{"compound": "gas-phase ion-pair formation e⁻ + BCl2(NEt2) → BCl2⁻ + NEt2⁺ (rearranged) + e⁻", "method": "CCSD(T)//ωB97X-D3(BJ)", "remark": "not checked against measurements", "0 K thermochemical limit for the reaction [eV]": 9.10}
{"compound": "gas-phase ion-pair formation e⁻ + GaCl3(OMe2) → GaCl2(OMe2)⁺ + Cl⁻ + e⁻", "method": "CCSD(T)//ωB97X-D3(BJ)", "remark": "not checked against measurements", "0 K thermochemical limit for the reaction [eV]": 7.48}